{"formula": "O at the Σ9 (221)[11̄0] symmetric tilt grain boundary in fcc Cu", "case": "GB solute coverage = 1.3 atoms nm⁻²", "xc": "RPBE", "remark": "the same calculation in r2SCAN missed its lab check", "strongest-binding-site segregation energy, relative to the most stable site in bulk Cu (negative if bound) [eV]": -0.76}